First-principles data

DFT-LDA run on wurtzite-type AlN with beryllium substituted on 12.5% and tin on 12.5% of the cation sites, no applied stress, one SQS realization with cell contents Al36Be6Sn6N48 (remark: the same calculation in HSE06 missed its lab check) finished: calculated band gap (counting any defect levels) = 2.15 eV
r²SCAN+rVV10 run on P42/nmc HfO2 containing 12.5 cation% V and compensating cation vacancies on 3.12% of the cation sites, no applied stress, one SQS realization with cell contents Hf27V4O64 (remark: not checked against measurements; the tetragonal cell is distorted, and is tetragonal only on average) finished: calculated band gap (counting any defect levels) = 2.27 eV
HSE06 on r²SCAN+rVV10 geometries run on Janus Te–Mo–S monolayer (H-MoSTe) placed Te face down on single-layer WSe2 with the AbA CbC stacking pattern, registry given bottom first, anions in caps, strained to a shared lattice constant a (remark: not checked against measurements) finished: calculated band gap = 1.27 eV
DFT (PBEsol) run on GaN with 50% cation-site Er doping in the layered-hexagonal (h-BN-type) phase, layers held planar, no applied stress, one SQS realization with cell contents Ga24Er24N48 (remark: the same calculation in HSE06 missed its lab check; 4f levels left out) finished: calculated band gap (counting any defect levels) = 1.08 eV
HSE06 on r²SCAN+rVV10 geometries run on monoclinic (P21/c) ZrO2 with La on 6.25% of the cation sites and Ta on 6.25% of the cation sites, clamped to the polar phase's (001) plane at -2% biaxial strain, in its own lowest orientation, one quasi-random Zr28La2Ta2O64 cell (remark: not checked against measurements) finished: calculated band gap (counting any defect levels) = 5.11 eV
HSE06 on r²SCAN+rVV10 geometries run on polar orthorhombic (Pca21) Hf0.5Zr0.5O2 with Ni on 9.38% of the cation sites and compensating vacancies on 4.69% of the O sites, no applied stress, one quasirandom Zr15Hf14Ni3O61 supercell, single-domain homogeneous reversal, Pbcm-mediated, O crossing from one side of the cation planes to the other finished: calculated band gap (at the transition state) = 3.94 eV
DFT (PBEsol) run on polar orthorhombic (Pca21) ZrO2 with Ca on 3.12% of the cation sites and compensating vacancies on 1.56% of the O sites, in-plane cell vectors of the polar phase's (111) plane scaled by +2% biaxial strain, own orientation of lowest energy, one special quasi-random Zr31CaO63 cell (remark: not checked against measurements) finished: calculated band gap (counting any defect levels) = 3.49 eV
HSE06 on r²SCAN+rVV10 geometries run on cation-deficient wurtzite Zn0.67Mg0.33O with 2.08% of cation sites vacant to compensate Ti on 2.08% of cation sites, zero stress, single Zn30Mg16TiO48 SQS, lowest-energy unconstrained switching path found, 48 f.u. reversed finished: calculated band gap (at the transition state) = 3.28 eV
HSE06 on r²SCAN+rVV10 geometries run on monoclinic (P21/c) Hf0.5Zr0.5O2, clamped to the polar phase's (001) plane at +2% biaxial strain, in its own lowest orientation, one quasi-random Hf16Zr16O64 cell (remark: not checked against measurements) finished: calculated band gap = 5.40 eV
HSE06 on r²SCAN+rVV10 geometries run on AlN (wurtzite), La content 8.33% of cation sites, (0001) thin film, +1% epitaxial strain, one Al44La4N48 SQS supercell, lowest unconstrained path found for ferroelectric switching of 48 f.u. finished: calculated band gap (at the transition state) = 3.82 eV
HSE06 hybrid DFT run on wurtzite GaN with compensating vacancies on 4.17% of the cation sites and compensating vacancies on 4.17% of the N sites, stress-free, Ga46N46 cell (remark: this method missed its lab check) finished: calculated band gap (counting any defect levels) = 1.89 eV
r²SCAN+rVV10 run on anatase polymorph of TiO2, (001)-oriented film under -3% biaxial strain, space group I41/amd (remark: not checked against measurements) finished: calculated band gap = 2.87 eV
HSE06 on r²SCAN+rVV10 geometries run on tetragonal P42/nmc phase of ZrO2 in which lanthanum replaces 6.25% of the cations, filling consecutive cation planes normal to the polar phase's b axis one at a time, and 1.56% of the oxygen atoms are removed for charge balance, no external stress, supercell composition Zr30La2O63 (remark: not checked against measurements) finished: calculated band gap (counting any defect levels) = 5.50 eV
HSE06 on r²SCAN+rVV10 geometries run on wurtzite GaN with Ca on 12.5% of the cation sites and Zr on 12.5% of the cation sites, stress-free, one quasi-random Ga36Ca6Zr6N48 cell (remark: this method missed its lab check) finished: calculated band gap (counting any defect levels) = 2.40 eV
HSE06 on r²SCAN+rVV10 geometries run on GaN (wurtzite), B content 8.33% of cation sites, (0001) thin film, -1% epitaxial strain, one Ga44B4N48 SQS supercell, lowest unconstrained path found for ferroelectric switching of 48 f.u. finished: calculated band gap (at the transition state) = 3.22 eV
HSE06 on r²SCAN+rVV10 geometries run on polar orthorhombic (Pca21) HfO2 with Si on 6.25% of the cation sites, biaxially strained (0%) (001) film, single Hf30Si2O64 SQS, coherent polarization reversal through the tetragonal structure (remark: the tetragonal structure is distorted) finished: calculated band gap (at the transition state) = 6.05 eV
DFT-LDA run on perovskite SrHfO3 supercell of 8 formula units with 2 Hf replaced by Nb and 1 Sr removed, lowest-energy configuration found, zero stress, space group P1 (remark: not checked against measurements) finished: calculated band gap = 3.25 eV
DFT (PBEsol) run on zinc-blende Al0.67Sc0.33N doped with 6.25% Be on the cation sublattice and compensated by 2.08% vacancies on the N sublattice, no applied stress, one SQS realization with cell contents Al29Sc16Be3N47 (remark: the same calculation in HSE06 missed its lab check) finished: calculated band gap (counting any defect levels) = 1.45 eV
HSE06 on r²SCAN+rVV10 geometries run on tetragonal (P42/nmc) HfO2 co-doped with 6.25 at.% Al and 6.25 at.% Ta (cation basis), in-plane cell vectors of the polar phase's (001) plane scaled by +2% biaxial strain, own orientation of lowest energy, one special quasi-random Hf28Al2Ta2O64 cell (remark: not checked against measurements; the tetragonal cell is distorted, and is tetragonal only on average) finished: calculated band gap (counting any defect levels) = 5.67 eV
r²SCAN+rVV10 run on ZnO with dual cation substitution by Li (25%) and Sc (25%) in the layered-hexagonal (h-BN-type) phase, layers held planar, no applied stress, one SQS realization with cell contents Zn24Li12Sc12O48 (remark: the same calculation in HSE06 missed its lab check) finished: calculated band gap (counting any defect levels) = 1.79 eV
DFT (PBEsol) run on polar orthorhombic (Pca21) ZrO2 with Ti on 25% of the cation sites, stress-free, one quasi-random Zr24Ti8O64 cell (remark: not checked against measurements) finished: calculated band gap (counting any defect levels) = 2.74 eV
HSE06 hybrid DFT run on monoclinic (P21/c) HfO2 with Sr on 9.38% of the cation sites and compensating vacancies on 4.69% of the O sites, stress-free, one quasi-random Hf29Sr3O61 cell (remark: not checked against measurements) finished: calculated band gap (counting any defect levels) = 5.29 eV
DFT (PBEsol) run on CaTiO3 perovskite, (110) film clamped to the lattice of SrRuO3, space group Pna21 (remark: not checked against measurements) finished: calculated band gap = 2.62 eV
r²SCAN+rVV10 run on zirconium-doped HfO2, monoclinic P21/c polymorph, 75% cation-site doping, no applied stress, one SQS realization with cell contents Zr24Hf8O64 finished: calculated band gap (counting any defect levels) = 4.22 eV
r²SCAN+rVV10 run on NaCl-type Al0.67Sc0.33N with Y substituting 12.5% of the cations, no applied stress, one SQS realization with cell contents Al26Sc16Y6N48 (remark: the same calculation in HSE06 missed its lab check) finished: calculated band gap (counting any defect levels) = 1.27 eV
HSE06 on r²SCAN+rVV10 geometries run on polar orthorhombic (Pca21) Hf0.5Zr0.5O2 with Mg on 3.12% of the cation sites and compensating vacancies on 1.56% of the O sites, in-plane cell vectors of the polar phase's (111) plane scaled by +2% biaxial strain, own orientation of lowest energy, one special quasi-random Zr16Hf15MgO63 cell (remark: not checked against measurements) finished: calculated band gap (counting any defect levels) = 5.24 eV
DFT (PBEsol) run on Pbca HfO2 with 6.25% Mo on the cation sublattice and 3.12% of the cation sites left vacant for charge compensation, no applied stress, one SQS realization with cell contents Hf29Mo2O64 (remark: not checked against measurements) finished: calculated band gap (counting any defect levels) = 1.95 eV
HSE06 on r²SCAN+rVV10 geometries run on polar orthorhombic (Pca21) Hf0.5Zr0.5O2 with Al on 3.12% of the cation sites and F on 1.56% of the anion sites, no applied stress, one quasirandom Zr16Hf15AlO63F supercell, single-domain homogeneous reversal, Pbcm-mediated, O crossing from one side of the cation planes to the other finished: calculated band gap (at the transition state) = 5.68 eV
HSE06 on r²SCAN+rVV10 geometries run on polar α-In2Se3-type monolayer Ga2Te3 covered with a monolayer of InSe, 1×1 on 1×1 supercell, polar layer strained to match, polarization pointing away from InSe, which sits on the sixfold-coordinated side (remark: not checked against measurements) finished: calculated band gap = 0.59 eV
DFT (PBEsol) run on monoclinic (P21/c) HfO2 with Al on 6.25% of the cation sites and compensating vacancies on 1.56% of the O sites, clamped to the polar phase's (001) plane at +2% biaxial strain, in its own lowest orientation, one quasi-random Hf30Al2O63 cell (remark: not checked against measurements) finished: calculated band gap (counting any defect levels) = 3.98 eV
HSE06 on r²SCAN+rVV10 geometries run on oxygen-deficient antipolar Pbca Hf0.5Zr0.5O2 with cation fractions of 6.25% La and 6.25% Sc compensated by vacancies at 3.12% of the oxygen positions, no applied stress, one SQS realization with cell contents Hf14Zr14La2Sc2O62 (remark: not checked against measurements) finished: calculated band gap (counting any defect levels) = 5.16 eV
HSE06 on r²SCAN+rVV10 geometries run on polar orthorhombic (Pca21) Hf0.5Zr0.5O2 with B on 6.25% of the cation sites and compensating vacancies on 1.56% of the O sites, zero stress, single Hf15Zr15B2O63 SQS, lowest-energy unconstrained switching path found, 32 f.u. reversed finished: calculated band gap (at the transition state) = 5.44 eV